Computed values

α-cristobalite SiO2(101) surface with 4.9 single silanol groups per nm², band of the O-H stretch of weakly hydrogen-bonded OH bonded to Si (one mode per cell) at the reacting site after the step O-H* + Ru(EtCp)(dmpd) → O-Ru(dmpd)* + EtCpH (dmpd = 2,4-dimethylpentadienyl), computational cell 1.6 nm² in area by DFT-PBEsol (remark: not checked against measurements; the product may have lower forms; rough, from few k-points) → in-plane infrared intensity Ix + Iy per cell 1400 km/mol